| crystal | space group | case | theory | remark | result |
|---|---|---|---|---|---|
| Co_3 on clean rutile TiO₂(110) | - | most stable cluster geometry obtained, surface reaction not included | r²SCAN+rVV10 | this method missed its lab check; an atom lies within the surface; the lowest form lies wholly beneath the top layer; depends on the slab's thickness | average adatom–adatom binding energy per atom of the cluster, isolated-adatom reference (positive = attractive) -0.13 eV; reaction energy for cluster(N) → cluster(N−1) + isolated adatom, all adsorbed -0.16 eV; per-atom atomization energy of the supported cluster, to free atoms and the bare surface 3.24 eV |
| AlN | P63mc | Sc on Al's site at the threading edge (a-type) dislocation, Burgers vector 1/3⟨11-20⟩, line along [0001], glide plane (1-100), core structure: 4 ring, one defect per 10.0 Å of line | dielectric-dependent r²SCAN hybrid on r²SCAN geometries | the same calculation in r2SCAN missed its lab check in Si; the clean core has a lower form, which was corrected for | E_b to the dislocation (q = 0, E_b > 0 attractive) 2.50 eV |
| gas-phase ion-pair formation e⁻ + CrO2H(NMe2) → CrO2H⁻ + NMe2⁺ (rearranged) + e⁻ | - | - | ωB97M-V//ωB97X-D3(BJ) | not checked against measurements; unsure, as CCSD(T) disagrees; the double hybrid and the other functionals disagree | thermochemical threshold E_th(0 K) 5.63 eV |
| alpha-quartz SiO2 | P3221 | C on O's site next to P on Si's site, net spin 1 μB at charge +2 and 2 μB at charge +1, in a metastable form at charge +1 | HSE06 | one charge is never the lowest (negative U); it has rearranged away from the named sites; a lower electronic state was found; the pair isn't bound at some charges; such energies were too low in their lab check | photon energy of vertical emission on electron capture at charge +2, if radiative 1.46 eV; vertical optical ionization energy, electron to the conduction band, initial charge state +1 6.39 eV; photon energy of vertical emission on hole capture at charge +1, if radiative 1.44 eV; E_abs for hole photoemission to the valence band from q = +2 (vertical) 6.37 eV |
| intermetallic CaAu₂ | Imma, orthorhombic | - | r²SCAN+SOC | not checked against measurements | spin-summed Fermi surface area 19.0 Å⁻²; average Fermi velocity 8.75 ×10⁵ m/s; density of states at the Fermi level 0.315 states/(eV atom) |
| polar orthorhombic HfO₂ whose cation sites are 6.25% Al and 6.25% Gd, with 3.12% of the O sites vacant to compensate | - | zero stress, single Hf₂₈Al₂Gd₂O₆₂ SQS, homogeneous polarization switching via the tetragonal phase | HSE06 on r²SCAN+rVV10 geometries | not checked against measurements; the polar phase is strongly distorted; the tetragonal structure is distorted; the reversed state isn't stable | kinetic barrier to reach the tetragonal polymorph 10.8 meV per formula unit |
| h-boron nitride | - | C_{B}, total magnetic moment 0 μB for q = +1 and 1 μB for q = 0 | DD-r²SCAN | such values missed their lab check | full width at half maximum of the emission band at 0 K for electron capture at charge +1 0.48 eV; full width at half maximum of the emission band at 0 K for hole capture at charge 0 0.75 eV |
| fluorine-passivated α-Al₂O₃(0001) with 15.3 fluorine atoms per nm² | - | reaction Al(NH2)* + 2 F* → Al vacancy + AlF2(NH2)(g) at a top Al atom (originally bonded to 3 O and 3 F), 1.37 nm² surface cell | r²SCAN+rVV10 | not checked against measurements | desorption energy of the etching product 4.91 eV |
| clean cubic TaN(100) in a distorted geometry | - | S atom (bonded to H and C, and to Ta of the surface) of intact adsorbed BuSH, adsorbed at an areal density of 0.65/nm² | RPBE ΔSCF on r²SCAN+rVV10 geometries | its lab check passed, but had no case like this; the thin slab distorts; the surface is metastable, as it has a lower form; the slab is probably too thin, so it may be 0.4 eV off | binding energy of the S 2p3/2 photoemission line (zero at the Fermi level, calibrated using one measured line) 164.40 eV |
| isolated gold adatom on the (110) surface of tungsten subjected to 3% tensile biaxial strain | - | - | RPBE | the same calculation in r2SCAN+rVV10 missed its lab check on metal adatoms | E_ad, free-atom reference (negative for exothermic adsorption) -3.272 eV |
| aqueous species BaBr(H₂O)₇⁺ | - | distorted dodecahedral, singlet | ωB97M-V/SMD//B3LYP-D4 with no outer waters | - | IAO net charge q(Ba) 1.82 e; bromine ligand partial charge from intrinsic atomic orbital analysis -0.84 e; average IAO charge per water ligand 0.00 e; intrinsic atomic orbital (IAO) charge of the most positive hydrogen 0.425 e |
| CdTe (cadmium telluride) | F-43m, cubic | pure shear stress on the (111) plane in the [-1-12] direction | RPBE | not checked against measurements; in r2SCAN an instability sets in before the peak | engineering shear strain at peak shear stress 33.1 % |
| a-InZnO (In:Zn = 1:5) | - | In atom (bonded to 5 O; 3.32 Å from the defect) at an O vacancy (charge 0; the missing O was bonded to 4 Zn; nearest metals Zn at 1.6 Å, Zn at 1.8 Å, Zn at 1.8 Å, Zn at 2.2 Å and Zn at 2.7 Å) | r2SCAN | such values missed their lab check, which had only other elements; a learned potential made the glass; it may ionize in a larger cell; the sign means little, as η is near 1 | nuclear quadrupole interaction constant C_Q(¹¹⁵In) -149 MHz; quadrupole asymmetry parameter η 0.91 |
| a-InGaZnO₄ with 6.9 surface OH sites per nm² | - | band of the rock of CH3 bonded to C (mixed with the rock of CH2 bonded to C and N; the higher in wavenumber of 2 such; one mode per cell) at the reacting site before the step O-H* + O-SiH2(NEt2)* → (O)2SiH2* + HNEt2 (earlier: SiH2(NEt2)2 binds at O-H and loses NEt2 as HNEt2), cell area 1.2 nm² | rev-vdW-DF2 | such values missed their lab check in r2SCAN+rVV10; one small patch, and a learned potential made the glass | harm. freq. 1096 cm^-1 |
| hydroxylated monoclinic HfO₂(001) slab carrying 7.6 bridging OH groups per square nanometer | - | band of the bend of OH bonded to two Hf and Mo (the lower in wavenumber of 2 such; one mode per cell) at the reacting site after the step O-H* + MoO2Cl2 → O-MoO2Cl* + HCl, cell area 1.1 nm² | PBEsol | such values missed their lab check in r2SCAN+rVV10; the product may have lower forms; less sure, as it couples to atoms that were held | harm. freq. 568 cm^-1 |
| MgO | Fm-3m | N on O's site next to N on O's site, in its lowest form at each charge | r2SCAN | not checked against measurements | relaxation volume at charge -1, Fermi level at the top of the valence band 7.0 Å³; relaxation volume in charge state -1 with the Fermi level at the conduction band minimum -2.8 Å³ |